Simulation summary

Crystal	System	Theory	Remark	ΔEB(Zn 2p) with respect to the pristine-film Zn average [eV]
a-Ga-Zn-O (cation ratio Ga:Zn = 1:5)	Zn atom (with a share of the trapped electrons; neighbours O at 2.00, 2.00 and 2.09 Å; nearest metal Zn at 2.43 Å; 2.25 Å from the defect) at interstitial H (charge -1; as a hydroxyl; nearest metals Zn at 2.2 Å, Zn at 2.4 Å, Zn at 2.4 Å, Zn at 2.4 Å and Zn at 2.8 Å)	LAK ΔSCF on r2SCAN geometries	not checked against measurements; a learned potential made the glass; it may ionize in a larger cell; metals trap two of the electrons, and in HSE06 such forms are almost never as stable as charge +1; includes a lasting rearrangement of the glass; without the cell's charged background, about 0.2 eV higher per unit of positive charge	-0.66
low-density amorphous InGaZnO4 (5.53 g/cm³)	Zn atom (neighbours O at 1.87, 1.94, 2.09 and 2.10 Å; nearest metal Zn at 2.85 Å; 2.52 Å from the defect) at interstitial H (charge +1; as a hydroxyl; nearest metals Ga at 2.3 Å, Zn at 2.4 Å, Zn at 2.5 Å, Zn at 2.5 Å and Ga at 2.9 Å)	r2SCAN ΔSCF	not checked against measurements; a learned potential made the glass; without the cell's charged background, about 0.2 eV higher per unit of positive charge	0.42
a-Ga-Zn-O (cation ratio Ga:Zn = 1:2)	Zn atom (with a share of the trapped electrons; neighbours O at 1.95, 1.97 and 2.07 Å; nearest metal Zn at 2.48 Å; 1.73 Å from the defect) at an O vacancy (charge 0; the missing O was bonded to 4 Zn; nearest metals Zn at 1.4 Å, Zn at 1.4 Å, Zn at 1.7 Å, Zn at 3.1 Å and Zn at 3.4 Å)	LAK ΔSCF on r2SCAN geometries	not checked against measurements; a learned potential made the glass	-0.09